Computed values

Task: estimate the r²SCAN+rVV10 result for Cl6 In1 K2 Tl1 [R3, rhombohedral].
Answer: ⟨V_Bader⟩(K) 22.1 Å^3, ⟨V_Bader⟩(Tl) 31.2 Å^3, ⟨V_Bader⟩(In) 13.6 Å^3 and ⟨V_Bader⟩(Cl) 34.9 Å^3

Task: estimate the r²SCAN+rVV10 result for Fr4 Se4 Ti1 [I-42m, tetragonal].
Answer: ⟨V_Bader⟩(Fr) 45.6 Å^3, ⟨V_Bader⟩(Ti) 10.7 Å^3 and ⟨V_Bader⟩(Se) 45.6 Å^3

Task: estimate the DFT (r2SCAN) result for Cu1 Fe1 Ga1 Ti1 [F-43m, cubic].
Answer: ⟨V_Bader⟩(Ti) 10.0 Å^3, ⟨V_Bader⟩(Fe) 14.2 Å^3, ⟨V_Bader⟩(Cu) 13.8 Å^3 and ⟨V_Bader⟩(Ga) 14.5 Å^3

Task: estimate the DFT (r2SCAN) result for Ag1 Ba1 Mg2 Si1 [I4mm, tetragonal].
Answer: ⟨V_Bader⟩(Ba) 28.1 Å^3, ⟨V_Bader⟩(Mg) 8.9 Å^3, ⟨V_Bader⟩(Ag) 39.3 Å^3 and ⟨V_Bader⟩(Si) 41.1 Å^3

Task: estimate the DFT (r2SCAN) result for Ca2Rh3P3 [Immm].
Answer: ⟨V_Bader⟩(Ca) 12.4 Å^3, ⟨V_Bader⟩(Rh) 18.7 Å^3 and ⟨V_Bader⟩(P) 17.9 Å^3

Task: estimate the r²SCAN+rVV10 result for Br4 Ga1 K2 Tl1 [P2/m, monoclinic].
Answer: ⟨V_Bader⟩(K) 21.7 Å^3, ⟨V_Bader⟩(Tl) 32.5 Å^3, ⟨V_Bader⟩(Ga) 26.1 Å^3 and ⟨V_Bader⟩(Br) 42.9 Å^3

Q: What does DFT (r2SCAN) give for Ge3 Ir4 Mg1 Sr2 [P-4m2, tetragonal]?
A: The ⟨V_Bader⟩(Sr) is 17.0 Å^3, the ⟨V_Bader⟩(Mg) is 5.7 Å^3, the ⟨V_Bader⟩(Ir) is 25.3 Å^3 and the ⟨V_Bader⟩(Ge) is 16.2 Å^3.

Q: What does DFT (r2SCAN) give for Ga2 La3 [C2/c, monoclinic]?
A: The ⟨V_Bader⟩(La) is 27.1 Å^3 and the ⟨V_Bader⟩(Ga) is 30.0 Å^3.

Task: estimate the r²SCAN+U+rVV10 result for Cl7 Cs3 Cu2 [Ccce, orthorhombic].
Answer: ⟨V_Bader⟩(Cs) 36.0 Å^3, ⟨V_Bader⟩(Cu) 11.3 Å^3 and ⟨V_Bader⟩(Cl) 29.0 Å^3

Q: What does r²SCAN+U give for Ag1 Co1 O8 S2 [P-1, triclinic]?
A: The ⟨V_Bader⟩(Ag) is 19.5 Å^3, the ⟨V_Bader⟩(Co) is 7.5 Å^3, the ⟨V_Bader⟩(S) is 3.4 Å^3 and the ⟨V_Bader⟩(O) is 13.2 Å^3.

Q: What does DFT (r2SCAN) give for Sr2MgIn3Ga4 [P-4m2]?
A: The ⟨V_Bader⟩(Sr) is 21.0 Å^3, the ⟨V_Bader⟩(Mg) is 8.2 Å^3, the ⟨V_Bader⟩(In) is 28.2 Å^3 and the ⟨V_Bader⟩(Ga) is 27.7 Å^3.

Q: What does DFT (r2SCAN) give for Co1 Ir2 Rh9 [P4/mmm, tetragonal]?
A: The ⟨V_Bader⟩(Co) is 10.2 Å^3, the ⟨V_Bader⟩(Rh) is 13.7 Å^3 and the ⟨V_Bader⟩(Ir) is 15.3 Å^3.

Task: estimate the DFT (r2SCAN) result for C3 Sc2 Y2 [C2/m, monoclinic].
Answer: ⟨V_Bader⟩(Y) 16.1 Å^3, ⟨V_Bader⟩(Sc) 11.7 Å^3 and ⟨V_Bader⟩(C) 22.7 Å^3

Q: What does DFT (r2SCAN) give for Sc11Pd4Ga9 [Cmmm]?
A: The ⟨V_Bader⟩(Sc) is 11.8 Å^3, the ⟨V_Bader⟩(Pd) is 23.0 Å^3 and the ⟨V_Bader⟩(Ga) is 24.4 Å^3.

Q: What does r²SCAN+rVV10 give for Br6 La1 Mg1 Tl1 [P-31c, trigonal]?
A: The ⟨V_Bader⟩(Tl) is 33.0 Å^3, the ⟨V_Bader⟩(La) is 21.9 Å^3, the ⟨V_Bader⟩(Mg) is 6.0 Å^3 and the ⟨V_Bader⟩(Br) is 41.5 Å^3.

Q: What does DFT (r2SCAN) give for Ag3 Br2 F6 Rh1 [C2/m, monoclinic]?
A: The ⟨V_Bader⟩(Ag) is 18.5 Å^3, the ⟨V_Bader⟩(Rh) is 10.8 Å^3, the ⟨V_Bader⟩(Br) is 28.3 Å^3 and the ⟨V_Bader⟩(F) is 13.9 Å^3.

Task: estimate the r²SCAN+U result for B7 F1 Fe3 O13 [R3c, rhombohedral].
Answer: ⟨V_Bader⟩(Fe) 12.0 Å^3, ⟨V_Bader⟩(B) 1.2 Å^3, ⟨V_Bader⟩(O) 12.4 Å^3 and ⟨V_Bader⟩(F) 15.7 Å^3

Task: estimate the DFT (r2SCAN) result for Au4 Bi1 [Imma, orthorhombic].
Answer: ⟨V_Bader⟩(Au) 19.9 Å^3 and ⟨V_Bader⟩(Bi) 21.2 Å^3

Q: What does DFT (r2SCAN) give for TiPd6Hg [P4/mmm]?
A: The ⟨V_Bader⟩(Ti) is 9.4 Å^3, the ⟨V_Bader⟩(Pd) is 16.1 Å^3 and the ⟨V_Bader⟩(Hg) is 17.6 Å^3.

Q: What does r²SCAN+rVV10 give for arsenic monosulfide (AsS) [Pbcn, orthorhombic]?
A: The ⟨V_Bader⟩(As) is 20.3 Å^3 and the ⟨V_Bader⟩(S) is 24.3 Å^3.

Task: estimate the DFT (r2SCAN) result for As1 Fr1 O2 [Pbcm, orthorhombic].
Answer: ⟨V_Bader⟩(Fr) 39.1 Å^3, ⟨V_Bader⟩(As) 23.2 Å^3 and ⟨V_Bader⟩(O) 17.5 Å^3

Task: estimate the DFT (r2SCAN) result for B12 H12 Sc1 [C2/c, monoclinic].
Answer: ⟨V_Bader⟩(Sc) 13.6 Å^3, ⟨V_Bader⟩(B) 6.6 Å^3 and ⟨V_Bader⟩(H) 10.5 Å^3

Q: What does DFT (r2SCAN) give for Au5 Ga2 Zn5 [P-1, triclinic]?
A: The ⟨V_Bader⟩(Au) is 21.8 Å^3, the ⟨V_Bader⟩(Zn) is 13.0 Å^3 and the ⟨V_Bader⟩(Ga) is 14.7 Å^3.

Q: What does DFT (r2SCAN) give for C1 Ga1 Zr2 [R-3m, rhombohedral]?
A: The ⟨V_Bader⟩(Zr) is 13.9 Å^3, the ⟨V_Bader⟩(Ga) is 25.0 Å^3 and the ⟨V_Bader⟩(C) is 14.6 Å^3.